* FeCuGa2 (space group P4/mmm): SevenNet-0 (machine-learned potential) formation energy -0.11 eV per atom